Calculated properties

crystal, symmetry, case, theory, remark, result
FeRhCoGa (110), F-43m, d_slab = 8.2 Å, HSE, doubtful: it includes the strain energy of another functional's geometry, surface formation energy 2.05 J m⁻²
silver(I) arsenate (Ag3AsO4), R3c, -, MACE-MPA-0 (machine-learned potential), -, elastic stiffness constant C44 12.87 GPa; Poisson's ratio (Voigt–Reuss–Hill average) 0.404; longitudinal sound speed in the polycrystalline material 3.376 km/s; transverse elastic wave velocity in the polycrystal 1.353 km/s; Debye temperature from elastic wave velocities 183.0 K
Y3Co (100), Pnma, d_slab = 10.3 Å, HSE, -, work function Φ 2.72 eV
Sc6ZnTe2, P-62m, -, PET-OMat-S (machine-learned potential), without LO-TO splitting, highest Γ-point phonon frequency 224 1/cm